Computed values

crystal	symmetry	system	method	remark	result
Ba-Mg-Au compound BaMgAu	P-62m	-	TM	doubtful: it includes the strain energy of another functional's geometry	formation energy -0.41 eV atom⁻¹
Ga3AlN3P	R3m	-0.5% biaxial strain in the (0001) plane	DFT-r2SCAN	-	computed minimum direct energy gap 0.433 eV
double perovskite LiLa2TaO6	-	-	DFT-r2SCAN	-	average volume per atom 12.9 Å^3/atom
Mg-Hf compound MgHf5	P-62m	-	DFT-HSE06	-	computed band gap E_g 0.00 eV
C14H12N2O4	P-1	at 6 GPa	PET-OMAD-S+D3(BJ) (machine-learned potential)	-	softest optical mode frequency at q = 0 (negative if unstable) 116.4 1/cm
La-Ni-Ga compound LaNi2Ga	P63/mmc	-	PET-OMat-S (machine-learned potential)	-	formation energy -0.52 eV atom⁻¹
Nb-Ru-Zn compound NbRu2Zn	Fm-3m	-	r²SCAN+SOC	-	computed band gap E_g 0.00 eV
strontium mercury phosphide SrHg2P2	P-3m1	-	DFT-PBEsol	-	softest optical mode frequency at q = 0 (negative if unstable) 44.12 1/cm